DFT results

Compound & Case & Theory & Remark & Result \\
\hline
otherwise H-terminated Si(001)-(2×1) & reaction SiH2CH3* + H* → SiH2* + CH4(g) (elimination from an adsorbed fragment; the group's CH3 leaves with the other site's H) at the two atoms of one dimer (Si-SiH2CH3 and Si-H), cell cross-section 2.36 nm² parallel to the surface & RPBE//r2SCAN+rVV10 & not checked against measurements; may be too high, as the path was followed without spin; the path's product lies well above the lowest & reverse barrier height with respect to the products in their adsorbed state 0.71 eV \\
AsGaIn≡As• near Al2O3 on As-terminated In0.5Ga0.5As(001) & 1.3 Å into the In0.5Ga0.5As from interface 1, the upper As-terminated (001) face of In0.5Ga0.5As against Al2O3, total charge 0, reaction: As• + H2O → As-OH + H & RPBE & one path at one site in one model; the released atom ends up bonded, not free; an end point may not be fully relaxed; more than one step, with one saddle converged; not checked against measurements & reverse barrier 0.21 eV \\
surface-chlorinated rutile-type TiO2(110) with Cl areal densities of 2.6 nm⁻² (terminal) and 2.6 nm⁻² (bridging) & etch step *TiCl2 + *O + HF(g) + HF(g) → *TiCl2-F + *O-H + HF(g) (HF splitting its H-F bond over TiCl2 and O, with a second HF as the proton's relay), initial bonds (Å) of one Ti at the site: O 1.83, O 1.84, O 1.96, O 2.01, Cl 2.47, Cl 2.50, cell area (nm²): 1.15 & rev-vdW-DF2//r2SCAN+rVV10 & not checked against measurements; a barrierless path may exist; a higher saddle may lie on the way; includes the strain of a crowded layer; other bonds change too; sensitive to the slab's thickness; the barrier may be largely the molecule's release from another site; the product isn't quite the equation's; the saddle covers only a later part of the step; the saddle covers only part of the step & energy barrier of the back reaction from the adsorbed products 1.24 eV \\
(100)-oriented Si0.5Ge0.5 with a 2×1 surface whose dimer atoms each carry one H & etch step (*Si)SiF3 + HF(g) → *SiH + SiF4(g) (HF breaking the last Si-Si back bond; once the site has reacted with 2 HF), before its 2.33 Å bond breaks, the reacting Si has bonded neighbors F at 1.58, 1.59, 1.59 Å and Si at 2.33 Å, simulation cell area 1.22 nm² & HSE06-D3(BJ)//r2SCAN+rVV10 with a CCSD(T) cluster correction & r2SCAN+rVV10 missed its lab check on barriers; may include the relief of strain in an etched pit; one random arrangement of the alloy & energy barrier for the back reaction from the adsorbed product complex 3.37 eV \\
an O vacancy near the interface of amorphous Al2O3 on amorphous InGaZn4O7 & 1.4 Å into the amorphous InGaZn4O7 from interface 2, total charge +1, reaction: H in the O vacancy → the vacancy + H on a nearby anion & HISS & one path at one site in one model; the products have a lower arrangement; not checked against measurements & reverse barrier 0.92 eV; reaction energy 1.09 eV \\
regular O atom near the a-HfO2/a-In3GaZn2O8 interface & 2.8 Å into the amorphous In3GaZn2O8 from interface 2, total charge +1, reaction: O-H → H on another O, sought towards the channel's middle & r2SCAN & one path at one site in one model; an end point may not be fully relaxed; the products have a lower arrangement; not checked against measurements & reverse barrier 0.44 eV \\
clean Ge0.875Sn0.125(001)-(2×1) with ain-plane = a_Ge (ε = −1.9%) & reaction BH3(g) → BH2* + H* (dissociative adsorption) at the two atoms of one dimer (bare Ge and bare Ge), cell cross-section 2.56 nm² parallel to the surface & rev-vdW-DF2//r2SCAN+rVV10 & r2SCAN+rVV10 missed its lab check on barriers; one random arrangement of the alloy; other bonds change too & reverse barrier 0.17 eV \\
twofold-coordinated N with a dangling bond (bonded to two Si) near the Si3N4/Si(001) interface & 4.4 Å into the amorphous Si3N4 from interface 1, total charge 0, reaction: N• + H2 → N-H + H & HSE06 & one path at one site in one model; the products have a lower arrangement; not checked against measurements & reverse barrier 0.52 eV \\